DFT results

crystal	symmetry	case	experiment	theory	remark	result
SiCl₂I₂* → SiClI₂* + Cl* on the Si-terminated CoSi₂(111) surface	-	-	-	harmonic transition-state theory on r2SCAN+rVV10//rev-vdW-DF2	the same calculation in rev-vdW-DF2 missed its lab check on barriers	log10(k1/s⁻¹), forward step, T = 200 °C 1.2; log10(k1/s⁻¹), forward step, T = 300 °C 3.4; log10(k1/s⁻¹), forward step, T = 400 °C 4.9; 300 °C reverse rate constant per site at unit coverages, log10(k/s⁻¹) -6.8; log10 of the reactive sticking probability at 300 °C -9.2
isolated system of two neutral chromium atoms	-	most stable electronic state found within the spin-unrestricted approach	-	scalar-relativistic r2SCAN	-	expectation value of the S² operator with the atoms 0.2 Å apart 6.01; expectation value of the S² operator with the atoms 0.25 Å apart 0.00; expectation value of the S² operator with the atoms 0.3 Å apart 0.00; expectation value of the S² operator with the atoms 0.35 Å apart 0.00; expectation value of the S² operator with the atoms 0.4 Å apart 2.02; expectation value of the S² operator with the atoms 0.45 Å apart 2.01
C	Fd-3m, No. 227	Sn_C defect	-	HSE06	not converged with the cell's size	photoluminescence linewidth at 300 K for recombination of a conduction-band electron with the defect in charge state +1 0.37 eV
Hf₀.₅Zr₀.₅O₂ (polar orthorhombic Pca2₁) doped with Ga on 12.5% of the cation sublattice and charge-balanced by vacancies on 3.12% of O sites	-	zero external stress, single Hf₁₄Zr₁₄Ga₄O₆₂ SQS cell, concerted ferroelectric switching by O migration across the cation layers via Pbcm	-	LDA	not checked against measurements; includes an atom's hop to another site	ferroelectric switching barrier 133.8 meV per formula unit; total energy change on polarization reversal with the dopant configuration frozen 17.6 meV per formula unit; spontaneous polarisation along c, taken as half the switched charge 75.5 μC cm⁻²
amorphous In-Zn oxide (In:Zn = 1:3)	-	In atom (bonded to 5 O; 3.04 Å from the defect) at interstitial H (charge +1; as a hydroxyl; nearest metals Zn at 2.3 Å, Zn at 2.4 Å, Zn at 2.5 Å, Zn at 2.6 Å and Zn at 2.7 Å)	-	LAK on r2SCAN geometries	such values missed their lab check, which had only other elements; a learned potential made the glass	C_Q(¹¹⁵In) 105 MHz
N,N'-diisopropylformamidine adsorbed on hydroxylated α-Al2O3(0001), with 15.3 bridging OH per nm²	-	0.73 intact molecules per nm²	-	r2SCAN+rVV10	-	Bader charge on the adsorbate (net, positive for electron loss) 0.04 e; adsorbate-induced shift of the vacuum level -0.32 eV
InGaZnO₄ (amorphous)	-	O atom (bonded to 2 In, 1 Ga and 1 Zn; 3.60 Å from the defect) at an O vacancy holding two H (charge +2; as one H on metal and a hydroxyl; the missing O was bonded to 2 In and 1 Ga; nearest metals Ga at 1.8 Å, In at 2.1 Å, In at 3.0 Å, Ga at 3.7 Å and Ga at 3.7 Å)	-	HSE06 on r2SCAN geometries	such values missed their lab check; a learned potential made the glass	oxygen-17 quadrupolar coupling C_Q 3.07 MHz
(101)-oriented alpha-cristobalite SiO₂ with 4.9 Q3 Si-OH surface sites per nm²	-	band of the bend of OH bonded to Si (the 3rd highest in wavenumber of 3 such; 2 modes per cell) at the reacting site after the step Hf-O-H* + ZrCl4 → Hf-O-ZrCl3* + HCl (earlier: HfCl4 binds at O-H and loses Cl as HCl, then H2O replaces the grafted group's Cl with OH, releasing HCl (three times)), 1.6 nm² supercell	-	r2SCAN+rVV10	the product may have lower forms; less sure, as it couples to atoms that were held	relative contribution of the named vibration to the band 78 %
NH₂- and NH-covered beta-phase Si₃N₄(0001) (6.0 and 6.0 per nm², respectively)	-	C atom (in C7H9Ru; bonded to 3 H and C) of the adsorbed product of the step N-H* + Ru(EtCp)2 → N-Ru(EtCp)* + EtCpH, adsorbate coverage of 0.67 per nm²	-	PBEsol ΔSCF on r2SCAN+rVV10 geometries	not checked against measurements; the product may have lower forms	core-level C 1s binding-energy shift (relative to C bonded to 3 H and C in gaseous Ru(EtCp)2) -1.30 eV
gas-phase dissociative ionization e⁻ + SnMe2(tBu) → SnMe(tBu) + CH3⁺ + 2 e⁻	-	-	-	r2SCAN-D4//ωB97X-D3(BJ)	not checked against measurements	thermodynamic threshold energy at 0 K 11.85 eV
H-covered AlN(0001)-2×2 with N adatoms	-	reaction AlCH3(g) → AlCH3* (adsorption of a growth species), 1.00 nm² cell	-	r2SCAN+rVV10	not checked against measurements; a bond of the slab itself opens	energy of adsorption (negative when energetically favourable) -2.56 eV
bare wurtzite ZnO(10-10)	-	reaction Zn(acnac)2* + 2 H* (on O) → Zn vacancy holding 2 H + Zn(acnac)2(g) (acnac = 4-iminopent-2-en-2-olate) at a top Zn atom (originally bonded to 3 O), 1.34 nm² cell	-	ωB97M-V//r2SCAN+rVV10	not checked against measurements; a state may be metastable; crowded by its periodic images	E_des of the etch product 3.57 eV
gas-phase reaction NiMe2(tmeda) → NiMe(tmeda) + Me	-	tmeda: tetramethylethylenediamine	-	r2SCAN-D4//PBE0-D3(BJ)	-	DH_298 (bond dissociation enthalpy) 210.9 kJ mol⁻¹
amorphous In-Ga-Zn oxide (In:Ga:Zn = 3:1:1)	-	Ga atom (bonded to 5 O; 3.62 Å from the defect) at an O vacancy (charge +2; the missing O was bonded to 3 In; nearest metals In at 2.6 Å, In at 2.6 Å, In at 2.7 Å, In at 3.1 Å and In at 3.5 Å)	-	r²SCAN	not checked against measurements; a learned potential made the glass; without the cell's charged background, about 0.2 eV higher per unit of positive charge; with the core hole its sign may differ	initial-state Ga 1s core-level binding energy shift relative to the Ga average in the defect-free film -0.18 eV; defect-induced initial-state shift in the Ga 1s binding energy of the same atom 0.08 eV
c-Si	-	S_Si–Nᵢ complex, q = +1, point group Cs	-	RPBE at r2SCAN's lattice	-	mean bond length d_N–Si from the defect N to its 3 nearest Si atoms (64-atom host supercell, 1×1×1 k-mesh) 1.745 angstrom; mean bond length d_S–Si from the defect S to its 3 nearest Si atoms (64-atom host supercell, 1×1×1 k-mesh) 2.333 angstrom
0.5 ML O(3-fold hollow)/Mo(110)-(2×1)	-	surface Mo atom (bonded to O and 10 Mo, and to O and C of the adsorbate; 1.1 Å below the adsorbate-free surface's top heavy atom) beside reacted tricarbonyl(2,3-dimethylbutadiene)ruthenium (split into C8H10O2Ru (on Mo and O) and CO (on Mo)), adsorbate coverage of 0.89 per nm²	-	r2SCAN ΔSCF on r2SCAN+rVV10 geometries	its lab check passed, but had no case like this; other products may be lower	Mo 3d5/2 core-electron binding energy (CEBE) from EF on a scale anchored to one measured line 228.24 eV; Mo 3d5/2 CLS relative to the substrate component 0.35 eV; initial-state component of the Mo 3d5/2 binding energy shift with respect to the substrate line 0.48 eV; ΔBE_final(Mo 3d5/2) vs. substrate peak -0.13 eV
gas-phase reaction Ni(iPr-dad)2 → Ni(CH3CH(CH3)NCHCHNCHCH3)(iPr-dad) + CH3	-	iPr-dad: 1,4-diisopropyl-1,4-diazabutadiene	-	optB88-vdW//PBE0-D3(BJ)	not checked against measurements; a ground state's spin is unsure	molar enthalpy of reaction at 298 K 230.4 kJ mol⁻¹
a-InZnO (In:Zn = 1:5)	-	O atom (bonded to 1 In and 3 Zn; 3.15 Å from the defect) at interstitial H (charge -1; as H on metal; nearest metals Zn at 1.6 Å, Zn at 1.7 Å, Zn at 2.4 Å, Zn at 2.6 Å and Zn at 3.1 Å)	-	LAK on r2SCAN geometries	such values missed their lab check; a learned potential made the glass; usually not the lowest form at this charge	oxygen-17 quadrupolar coupling C_Q 2.12 MHz
Hf₃Au₂Al intermetallic	Fd-3m, No. 227	-	a = 12.09 Å (Ti2Ni type, alloy almost single phase, X-ray powder diffraction)	r²SCAN	-	lattice parameter a 12.241 angstrom
ruthenium (0001) surface, bare before adsorption, with 1.3 × 10¹⁴ N atoms/cm² adsorbed	-	reaction 1/2 N2(g) → N(surface), surface unit cell of 0.76 nm²	-	RPBE//r2SCAN+rVV10	r2SCAN+rVV10 missed its lab check	mean ΔE_rxn from zero up to this coverage -0.79 eV
Cu₂Al₃ intermetallic	P-3m1, No. 164	0.2 atomic percent excess copper	-	r2SCAN + transition-state theory with r2SCAN vibrations	this method missed its lab check on diffusion in compounds; a lower path may exist	diffusion activation energy Q of Cu in the c direction at 300 °C (net atomic transport, not tracer) 1.52 eV; log10 D_Cu (cm²/s) at 100 °C, ∥ c, net transport, not tracer -21.9; log10 D_Cu (cm²/s) at 300 °C, ∥ c, net transport, not tracer -15.1; log10 D_Cu (cm²/s) at 400 °C, ∥ c, net transport, not tracer -13.2; frequency factor D0 for net transport of copper along c, as distinct from tracer diffusion 0.02 cm²/s; activation volume for net-transport (non-tracer) diffusion of Cu along the c axis 1.12 atomic volumes
adatom of aluminum on the D022 Al₃Ti(001) surface whose top layer is aluminum	-	ideal bulk truncation, energetically most favorable termination	-	RPBE	the same calculation in r2SCAN missed its lab check on pure metals' adatoms	migration energy barrier 0.63 eV; Arrhenius activation energy for diffusion (formation + migration), stoichiometric material at 300 °C 1.02 eV
pseudomorphic Nb overlayer on Ti(0001)	-	-	-	PBEsol	the same calculation in r2SCAN+rVV10 missed its lab check on wetting; the slab's magnetism may be an artefact	per-atom energy of deposited monolayer 1 relative to the unstrained bulk metal (negative if the film wets the substrate) 0.23 eV; energy cost per atom of growing monolayer 2 from strain-free bulk metal 0.11 eV; energy cost per atom of growing monolayer 3 from strain-free bulk metal 0.13 eV; surface energy change Δγ at 1 ML, with the film metal referenced to its bulk 0.52 J/m2; burial energy per atom of the first monolayer, below the substrate's top layer -0.07 eV
Ti	P6₃/mmc, No. 194	tensile loading in the [10-10] direction, uniaxial stress state	-	r²SCAN	in r2SCAN the structure is unstable, or nearly so, even before it's strained; run without spin, though a magnetic state lies lower at the highest stress	minimum Ti–Ti distance at maximum stress among atoms that are neighbors in the unstrained crystal 2.75 angstrom; longest Ti–Ti bond length at peak stress (bonds as defined in the unstrained crystal) 3.37 angstrom